Calculated properties

## AuZn(110)/monoclinic Ga2O3(100) interface
r2SCAN+rVV10 with HSE06 band edges results
remark: this method failed a lab check: a barrier's change between two metals on one substrate
n-type SBH: 0.42 eV
p-type SBH: 3.75 eV

## PdAs2 on 6H-SiC(000-1)
r2SCAN with HSE06 band edges results
remark: this method failed its lab check
n-type SBH: 1.02 eV
p-type SBH: 1.89 eV

## Nb/F-terminated diamond(110) stack
r2SCAN with HSE06 band edges results
remark: this method failed its lab check
n-type SBH: 0.73 eV
p-type SBH: 4.56 eV

## SiO2–Ge interface
r2SCAN with hybrid band edges results
remark: a learned potential made the glass; this method failed its lab check
electron barrier from Ge into SiO2: 4.384 eV
hole barrier from Ge into SiO2: 4.828 eV

## CoSi2/Si(111) stack, with segregated Sb
r2SCAN with HSE06 band edges results
remark: this method failed its lab check
n-type SBH: 0.18 eV
p-type SBH: 0.94 eV

## Nb3B4(001)/polar orthorhombic ZrO2(100) interface
r2SCAN+rVV10 with HSE06 band edges results
remark: this method failed a lab check: a barrier's change between two metals on one substrate
n-type SBH: 1.58 eV
p-type SBH: 3.92 eV

## Cu2Sb/N-terminated diamond(001) stack
r2SCAN with HSE06 band edges results
remark: this method failed its lab check
n-type SBH: 3.27 eV
p-type SBH: 2.03 eV

## Ru(0001)–Ta3N5(110) interface
r2SCAN+rVV10 with HSE06 band edges results
n-type SBH: 0.49 eV

## MoN/AlGaN2(10-10) stack
r2SCAN with HSE06 band edges results
remark: this method failed its lab check
n-type SBH: 1.82 eV
p-type SBH: 2.37 eV

## Ti3AlC2/diamond(111) stack
r2SCAN with HSE06 band edges results
remark: this method failed its lab check
n-type SBH: 4.35 eV
p-type SBH: 0.94 eV

## P4/mmm MnPt(101) on Pnma NdRhO3(011)
r2SCAN+rVV10 with HSE06 band edges results
remark: this method failed a lab check: a barrier's change between two metals on one substrate; 4f levels left out
n-type SBH: 0.87 eV
p-type SBH: 1.39 eV

## Ga0.9B0.1O1.5–4H-SiC interface
r2SCAN with hybrid band edges results
remark: a learned potential made the glass; this method failed a lab check: barrier for electrons
electron barrier from 4H-SiC into Ga0.9B0.1O1.5: -0.779 eV